crystal, symmetry, system, functional, result
Sn3ZrS8, -, nanosheet, DFT (LDA), ionization potential 6.80 eV
NbZrPb2O6, "P4/mmm, tetragonal", -, DFT-PBEsol, cell volume per atom 13.7 Å3/atom
ordered Sb2S0.5Se2.5, -, nanosheet, DFT-PBE, ionization potential 5.39 eV
PtMn3N, "R-3m, rhombohedral", pressurized to 4 GPa, DFT-PBEsol, mean density of states in a window of roughly ±0.4 eV centred on E_F 1.190 states/eV per atom; maximum spin magnetic moment on a single atom 1.634 μB